Calculated properties

CoWP in Pnma, #62, under biaxial strain of +1% in the (001) plane
functional: DFT-PBE
atomic volume: 12 Å3/atom

Ba2OFCl in Cmme, #67
functional: DFT-PBE
E_form: -2.9 eV per atom